Calculated properties

Compound  Symmetry  Theory  Compression modulus [GPa]  experiment
tetragonal Na  I4/mmm  DFT (PBEsol)  8  Na (bcc, Im-3m): bulk modulus = 6.4 GPa